RbMnBi intermetallic (P4/nmm, no. 129)
functional: r2SCAN+rVV10
heat of formation: -0.38 eV atom⁻¹

Rb2Ti6O13 (rubidium hexatitanate) (C2/m, no. 12)
functional: HSE06
heat of formation: -3.03 eV atom⁻¹

LaMgSn intermetallic (I4/mmm, no. 139)
functional: r2SCAN
heat of formation: -0.71 eV atom⁻¹

Li4CdB4 (P-3m1)
functional: r2SCAN
heat of formation: -0.20 eV atom⁻¹

CaHgOCl2 (C2/m, no. 12)
functional: r2SCAN+rVV10
heat of formation: -1.86 eV atom⁻¹

FrGeCl3 (R3m, no. 160)
functional: r2SCAN+rVV10
heat of formation: -1.58 eV atom⁻¹

sodium thorium ruthenium hydride (NaThRuH6) (F-43m, no. 216)
functional: PBEsol
heat of formation: -0.43 eV atom⁻¹

lithium manganese phosphide (LiMnP) (P4/nmm, no. 129)
functional: r2SCAN+rVV10
heat of formation: -0.76 eV atom⁻¹

sodium lithium arsenide (NaLiAs2) (P21/c, no. 14)
functional: r2SCAN
heat of formation: -0.53 eV atom⁻¹

MoO3 (molybdic oxide) (P31c, no. 159)
functional: r2SCAN+rVV10
heat of formation: -2.06 eV atom⁻¹
measured: MoO3 (Pnma): formation enthalpy = -180 kcal/mol

barium gold hydride (BaAuH3) (Pm-3m, no. 221)
functional: r2SCAN
heat of formation: -0.38 eV atom⁻¹

Sc2NS (R-3m, no. 166)
functional: PBEsol
heat of formation: -2.02 eV atom⁻¹

lanthanum thorium beryllium silicide (LaThBeSi3) (Imm2, no. 44)
functional: r2SCAN+rVV10
heat of formation: -0.70 eV atom⁻¹

Cu2HgIn3 intermetallic (Pmma, no. 51)
functional: r2SCAN
heat of formation: -0.02 eV atom⁻¹

GeAs (germanium monoarsenide) (P2/m, no. 10)
functional: optB86b-vdW
heat of formation: -0.01 eV atom⁻¹

LuMnCoB2 (I-4m2)
functional: PBE
heat of formation: -0.48 eV atom⁻¹

scandium lead carbide (Sc3PbC) (Pm-3m, no. 221)
functional: PBEsol
heat of formation: -0.75 eV atom⁻¹

LiCaTl (Pnma)
functional: r2SCAN
heat of formation: -0.36 eV atom⁻¹

BaBC7 (P-6m2, no. 187)
functional: r2SCAN
heat of formation: -0.18 eV atom⁻¹

AgInGeSe4 (Pnma, no. 62)
functional: r2SCAN
heat of formation: -0.36 eV atom⁻¹

La2IO6Cl (P1, no. 1)
functional: r2SCAN
heat of formation: -2.15 eV atom⁻¹

Y2Br3 (C2/m)
functional: r2SCAN+rVV10
heat of formation: -1.76 eV atom⁻¹

La2YAl2 (P4/mbm)
functional: r2SCAN
heat of formation: -0.33 eV atom⁻¹

uranium ruthenium carbide (URu3C) (Pm-3m, no. 221)
functional: PBEsol
heat of formation: -0.06 eV atom⁻¹